Computed values

Ca5Si2N6 [C2/m], C substitutional on N, on the 4i (0.36, 0, 0.07) site | r²SCAN with HSE06 band edges | ZPL position for electron capture by a center of charge 0 2.23 eV | Franck–Condon shift for electron capture at charge 0 0.76 eV | mean phonon energy ħω for electron capture at q = 0 67 meV | Huang–Rhys factor (lower bound) for electron capture in the 0 charge state 11.4 | classical electron capture barrier ΔE_b (initial charge 0) 0.70 eV | luminescence band maximum for radiative capture of an electron by the defect with charge 0 1.46 eV
lead(II) tellurite (PbTeO3) [P4_1], Te vacancy | r²SCAN with HSE06 band edges (remark: further charges may be stable) | ZPL position for electron capture by a center of charge 0 1.94 eV | Franck–Condon shift for electron capture at charge 0 1.26 eV | mean phonon energy ħω for electron capture at q = 0 69 meV | classical electron capture barrier ΔE_b (initial charge 0) 0.09 eV